Computed values

Al2GaInSb4 (No. 1), Cm order with 54% unlike pairs by r2SCAN -> ΔE relative to the Cm ordered structure (46% unlike pairs) 1.516 meV per atom
AlGaIn2P4 (No. 1), P1 order with 50% unlike pairs by PBE (remark: doubtful: it includes the strain energy of another functional's geometry) -> ΔE relative to the Cm ordered structure (46% unlike pairs) -7.085 meV per atom
Al8P3As5 (No. 8), Cm order with 50% unlike pairs by r2SCAN (remark: doubtful: it includes the strain energy of another functional's geometry) -> ΔE relative to the Cm ordered structure (46% unlike pairs) -1.318 meV per atom
In4NPAs2 (No. 1), P1 order with 50% unlike pairs by r2SCAN+D3(BJ)-ATM (remark: doubtful: it includes the strain energy of another functional's geometry) -> ΔE relative to the Cm ordered structure (46% unlike pairs) -9.610 meV per atom